TaNbV2O10 [Pm], +3.38% shear strain between [010] and [100]; GGA-PBE; average distance from each atom to its closest neighbor 1.772 angstrom; shortest V–X distance (X in the first shell) 1.596 angstrom; largest V–ligand distance in the first coordination shell 1.758 angstrom
LaFePtGe2 [I-4m2], (001)-plane biaxial strain: +3%, cell clamped out of plane; GGA-PBE; average distance from each atom to its closest neighbor 2.702 angstrom; shortest Ge–X distance (X in the first shell) 2.530 angstrom; largest Ge–ligand distance in the first coordination shell 2.717 angstrom